{"formula": "SrRhBi", "sg": "P2_1/m", "xc": "r2SCAN meta-GGA", "minimum interatomic distance [Å]": 2.693}
{"formula": "IrRh3", "sg": "Pm-3m", "xc": "DFT (PBEsol)", "N(E) within ~0.2 eV of E_F [states/eV per atom]": 1.229, "average electron speed at the Fermi level [10⁵ m/s]": 5.208}
{"formula": "CaHgSn(11-20) slab", "sg": "P6_3mc", "case": "9.6 Å film", "xc": "HSE06 hybrid DFT", "conduction band minimum below the vacuum level [eV]": 3.3}
{"formula": "Mg7Sb", "sg": "P-6m2", "case": "Cd incorporated on the Mg sublattice (Cd_Mg) (site 2 of 3), 1 in 42", "xc": "rSCAN", "N(E) within ~0.4 eV of E_F [states/eV per atom]": 0.347}
{"formula": "Y2Cu3Zn4Al", "sg": "P-4m2", "xc": "HSE06 hybrid DFT", "N(E) within ~0.4 eV of E_F [states/eV per atom]": 0.449}
{"formula": "TiTa2NbC4(110) slab", "sg": "P4/mmm", "case": "4.4 Å film", "xc": "r2SCAN meta-GGA", "electron work function [eV]": 3.3}
{"formula": "Sc3RuPt2(10-10) slab", "sg": "P-3m1", "case": "11.8 Å film", "xc": "r2SCAN meta-GGA", "electron work function [eV]": 3.5}
{"formula": "AlB2-type HfB2", "sg": "P6/mmm", "case": "Cd incorporated on the Hf sublattice (Cd_Hf), 1 in 8", "xc": "DFT-LDA", "remark": "doubtful: it includes the strain energy of another functional's geometry", "substitution energy E_sub [eV]": 6.2}